First-principles data

We ran r2SCAN+rVV10 on ScSb(100) [Fm-3m] on a Co2Si(001) [Pnma] substrate and found that its work of separation (WoS) is 2.15 J/m2, its shortest interatomic distance across the interface is 2.46 Å and its ΔΦ (ScSb relative to Co2Si) is -0.51 eV.
When Pm-3m YMg(110) on P21/m ZrS3(001) is calculated with r2SCAN+rVV10 with HSE06 band edges (remark: this method failed a lab check: a barrier's change between two metals on one substrate), the n-SBH is 0.11 eV and the p-SBH is 1.86 eV.
When Pnma NiSi(111) on Pnma SnSe(100) is calculated with r2SCAN+rVV10, the shortest interatomic distance across the interface is 2.37 Å and the interface dipole potential is 0.52 eV.
When Co(0001) [P63/mmc] on a MoTe2(0001) [P63/mmc] substrate is calculated with r2SCAN+rVV10, the shortest interatomic distance across the interface is 2.51 Å and the interface dipole potential is 0.92 eV.
When amorphous B0.8Ti0.2O1.16N0.29 on GaN is calculated with r2SCAN with hybrid band edges (remark: a learned potential made the glass), the valence band offset of GaN with respect to B0.8Ti0.2O1.16N0.29 is 0.512 eV.
When a vertical PtTeSe/WS2 heterostructure of monolayers is calculated with HSE06 with r2SCAN's spin-orbit shift, the computed band gap of WS2 is 2.044 eV and the computed band gap of PtTeSe is 1.131 eV.
When Ta3Ba on amorphous SiO2 is calculated with r²SCAN (remark: a learned potential made the glass), the EWF is 3.007 eV, the Φm,vac (separated metal slab) is 2.188 eV and the unrelaxed work of separation is 1.754 J/m2.
We ran HSE06 on Ga substituting for Si at the Al(001)/Si(001) interface (incorporated dose: 1.69x10^14 at/cm2) (remark: another sort of site lies lower; the contact is strongly strained; an idealized interface; the same calculation in r2SCAN failed its lab check) and found that its substitutional impurity energy in the bulk of the silicon, referenced to the principal interfacial site is 0.88 eV, its E_rel (substitutional, Si atomic layer 3, main interface site = 0) is 0.53 eV, its ΔE vs. main interface site (Si site, atomic layer 1 of Si) is 0.00 eV and its ΔE vs. main interface site (Al site, atomic layer 1 of Al) is -0.33 eV.
When the KNO3(11-20) [R3m]/HfS2(0001) [P-3m1] interface is calculated with r2SCAN+rVV10 with HSE06 band edges, the valence band offset of KNO3 with respect to HfS2 is -0.79 eV and the conduction band offset of KNO3 with respect to HfS2 is 2.42 eV.
When Rh(111) on WO3(001) (monoclinic tungsten trioxide type) is calculated with r2SCAN+rVV10 (remark: this method failed a lab check: a work of adhesion's change between two substrates), the interfacial cleavage energy is 0.83 J/m2, the work of adhesion (lesser of the work of separation and twice the metal surface energy) is 0.83 J/m2 and the Young contact angle θY is 133 °.
We ran r2SCAN+rVV10 with HSE06 band edges on the GeSb2Te4(0001) [R-3m]/Cu3TaS4(110) [P-43m] interface and found that its valence band offset of GeSb2Te4 with respect to Cu3TaS4 is 0.61 eV.
When Cl as an interstitial at the interface of Y3Si5(0001) on Si(111) (1.3×10¹⁴ per cm²) is calculated with HSE06 (remark: another sort of site lies lower; a lone dopant may differ; an idealized interface; the same calculation in r2SCAN failed its lab check), the E(impurity at interface) − E(impurity in bulk Si) is -3.08 eV, the segregation energy E_seg from the Y3Si5 interior is -1.08 eV, the solute partitioning energy from silicon into Y3Si5 is -2.00 eV and the ΔΦBn (doped − undoped) is 0.06 eV.
We ran r2SCAN+rVV10 on Cu(111) on MgF2(100) (rutile type) and found that its vertical distance across the interface is 2.37 Å.
When crystalline Rh3Zr on amorphous HfO2 is calculated with r²SCAN (remark: a learned potential made the glass), the Φm,vac (separated metal slab) is 3.836 eV and the unrelaxed work of separation is 3.194 J/m2.
When the PrOBr(001) [P4/nmm]/BiS2(10-1) [C2/m] interface is calculated with r2SCAN+rVV10 with HSE06 band edges (remark: 4f levels left out), the valence band offset of PrOBr with respect to BiS2 is -1.60 eV.
When TiSi2(021) [Cmcm] on a ZnAs(100) [Pbca] substrate is calculated with r2SCAN+rVV10 (remark: this method failed a lab check: work of separation), the work of separation (WoS) is 1.21 J/m2.